DFT results

When the Sc-Pd-In compound ScPdIn$_{2}$ (No. 63) is calculated with r²SCAN, the net magnetic moment μ is 0.0 Bohr magnetons per atom. We ran r2SCAN+U on Li$_{2}$CrO$_{3}$ (lithium chromium oxide) (No. 8) and found that its net magnetic moment μ is 0.0 Bohr magnetons per atom. When AuAs (gold arsenide) (No. 19) is calculated with r2SCAN+rVV10, the net magnetic moment μ is 0.0 Bohr magnetons per atom. When B2 CaPd is calculated with r²SCAN, the net magnetic moment μ is 0.0 Bohr magnetons per atom. When CsGaSnTe4 (I-4) is calculated with r2SCAN+rVV10, the net magnetic moment μ is 0.0 Bohr magnetons per atom. When Sr$_{2}$C$_{6}$(CO$_{3}$)F$_{2}$ (No. 38) is calculated with r2SCAN+rVV10, the net magnetic moment μ is 0.0 Bohr magnetons per atom. When MnCoRhAs (manganese cobalt rhodium arsenide) (No. 216) is calculated with r²SCAN, the net magnetic moment μ is 1.5 Bohr magnetons per atom. When Cs$_{2}$PtF$_{6}$ (cesium platinum fluoride) (No. 164) is calculated with HSE06, the net magnetic moment μ is 0.0 Bohr magnetons per atom. We ran r²SCAN on CoMnS$_{2}$ (cobalt manganese sulfide) (No. 122) and found that its net magnetic moment μ is 0.5 Bohr magnetons per atom. When KMn$_{2}$H$_{5}$ (potassium manganese hydride) (No. 189) is calculated with r²SCAN, the net magnetic moment μ is 0.0 Bohr magnetons per atom. When MgPo (No. 136) is calculated with HSEsol, the net magnetic moment μ is 0.0 Bohr magnetons per atom. We ran r²SCAN on Sr$_{2}$ReTcO$_{6}$ (strontium rhenium technetium oxide) (No. 225) and found that its net magnetic moment μ is 0.0 Bohr magnetons per atom. We ran r²SCAN on Ni$_{2}$Ag$_{15}$O$_{3}$ (nickel silver oxide) (No. 164) (remark: the magnetic order is undecided) and found that its net magnetic moment μ is 0.0 Bohr magnetons per atom. We ran PBE on La$_{8}$Ni$_{4}$Al$_{4}$I$_{3}$ (lanthanum nickel aluminum iodide) (No. 187) and found that its net magnetic moment μ is 0.0 Bohr magnetons per atom. When CsMnCl4 (R-3) is calculated with PBE+U, the net magnetic moment μ is 0.7 Bohr magnetons per atom. We ran r2SCAN+rVV10 on MgMnO2(OH)2 (P21/c) and found that its net magnetic moment μ is 0.0 Bohr magnetons per atom.